The reaction O-H* + Sn(OMe)4 → O-Sn(OMe)3* + MeOH (first ligand exchange) on hydroxylated wurtzite ZnO(0001) surface with a bridging OH density of 5.6 nm⁻² (cell cross-section 1.08 nm² parallel to the surface) was studied in HSE06-D3(BJ)//r2SCAN+rVV10 (remark: r2SCAN+rVV10 missed its lab check on barriers; the polar slab has an unscreened field), where its ΔE‡ measured from the infinitely separated reactants equals -2.66 eV and its reverse barrier from the adsorbed products equals 0.07 eV.